DFT results

* Cu3AgIn2 (P1): PET-OMat-S (machine-learned potential) (remark: doubtful: the cell and its end members may not have kept one structure) mixing energy relative to Ag2In and Cu2In in the C2/c structure -3.619 meV atom⁻¹